Simulation summary

When LaZnAl (space group Imma) is calculated with r2SCAN, the electrons per atom (filled shells, La 5d) is 2.6, the band centre from the Fermi level (filled shells, La 5d) is -1.93 eV, the electrons per atom (filled shells, La 4f) is 0.2, the band centre from the Fermi level (filled shells, La 4f) is -1.20 eV, the electrons per atom (filled shells, Zn 3d) is 9.9 and the band centre from the Fermi level (filled shells, Zn 3d) is -7.23 eV.

When La2Ir3PdGa4 (space group P-4m2) is calculated with r2SCAN, the electrons per atom (filled shells, Pd 4d) is 9.2, the band centre from the Fermi level (filled shells, Pd 4d) is -3.68 eV, the electrons per atom (filled shells, Ga 4s) is 1.1, the band centre from the Fermi level (filled shells, Ga 4s) is -7.00 eV, the electrons per atom (filled shells, Ga 4p) is 2.0 and the band centre from the Fermi level (filled shells, Ga 4p) is -3.32 eV.

When K2NiCrSe4 (space group Fddd) is calculated with r2SCAN+rVV10, the electrons per atom (filled shells, Se 4p) is 4.7 and the band centre from the Fermi level (filled shells, Se 4p) is -2.87 eV.

We ran r2SCAN on monoclinic ZnSn3(P2O7)2 (space group P21/c, #14) and found that its electrons per atom (filled shells, P 3p) is 1.1, its band centre from the valence band top (filled shells, P 3p) is -6.87 eV, its electrons per atom (filled shells, O 2p) is 5.0 and its band centre from the valence band top (filled shells, O 2p) is -4.51 eV.

We ran r2SCAN on rhombohedral Ca2Ag2Zn15 (space group R-3m, #166) and found that its electrons per atom (filled shells, Ag 4d) is 9.9, its band centre from the Fermi level (filled shells, Ag 4d) is -5.31 eV, its electrons per atom (filled shells, Zn 3d) is 10 and its band centre from the Fermi level (filled shells, Zn 3d) is -7.73 eV.

We ran r2SCAN on tetragonal MnCoAl2 (space group P4/mmm, #123) and found that its electrons per atom (filled shells, Mn 3d) is 5.9, its band centre from the Fermi level (filled shells, Mn 3d) is -2.67 eV, its electrons per atom (filled shells, Co 3d) is 8.0, its band centre from the Fermi level (filled shells, Co 3d) is -2.05 eV, its electrons per atom (filled shells, Al 3p) is 2.4 and its band centre from the Fermi level (filled shells, Al 3p) is -4.14 eV.

When monoclinic Sc4Ni2GaGe4 (space group C2/m, #12) is calculated with r2SCAN, the electrons per atom (filled shells, Ga 4p) is 2.3, the band centre from the Fermi level (filled shells, Ga 4p) is -3.41 eV, the electrons per atom (filled shells, Ge 4s) is 1.4, the band centre from the Fermi level (filled shells, Ge 4s) is -9.18 eV, the electrons per atom (filled shells, Ge 4p) is 3.2 and the band centre from the Fermi level (filled shells, Ge 4p) is -3.26 eV.

We ran r2SCAN on hexagonal ZrPdGa (space group P-6m2, #187) and found that its electrons per atom (filled shells, Zr 4d) is 2.9, its band centre from the Fermi level (filled shells, Zr 4d) is -2.22 eV, its electrons per atom (filled shells, Pd 4d) is 9.2, its band centre from the Fermi level (filled shells, Pd 4d) is -3.55 eV, its electrons per atom (filled shells, Ga 4s) is 1.2 and its band centre from the Fermi level (filled shells, Ga 4s) is -6.65 eV.